Calculations on a La substitutional on Zr paired with a N substitutional on O in monoclinic zirconium oxide (space group P2₁/c, no. 14) (charge +1, spin 1/2, on the O site with 3 Zr at a mean 2.09 Å, about C1 symmetry, nucleus: Zr with 7 O at 2.04 to 2.31 Å, 3.15 Å from the atom with the most spin) with HSE06 (remark: the isotropic part is numerically unsure by about 3 MHz; the isotropic part lacks core polarization) yield an isotropic ⁹¹Zr hyperfine coupling a of -16.4 MHz.
Calculations on a F substitutional on O paired with a Ta substitutional on Hf in ordered Hf₀.₅Zr₀.₅O₂ (space group Pc, no. 7) (polar orthorhombic phase, Hf and Zr in alternate (001) planes, charge -1, spin 1/2, on the O site with 2 Hf and 2 Zr at a mean 2.19 Å, about C1 symmetry, nucleus: Zr with 7 O at 2.04 to 2.31 Å, 3.17 Å from the atom with the most spin) with PBEsol on HSE06 geometries (remark: hardly checked against measurements for such a metal; this charge is never the stable one; the isotropic part is numerically unsure by about 3 MHz; the isotropic part lacks core polarization) yield an isotropic ⁹¹Zr hyperfine coupling a of 14.6 MHz.